Computed values

* Si, substitutional Ge impurity adjacent to an interstitial Co atom, charge +1, spin 1, about C2v symmetry, nucleus: Si with 4 Si at 2.36 to 2.39 Å and 1 Co at 2.73 Å, 2.73 Å from the atom with the most spin: HSE06 net unpaired spin inside the atomic Voronoi polyhedron -0.009 electrons, Ns↑ − Ns↓ in the atom's PAW sphere 0.001 electrons, atomic p spin population ρp (PAW sphere) -0.006 electrons, d-projected spin magnetization within the atom's PAW sphere 0.002 electrons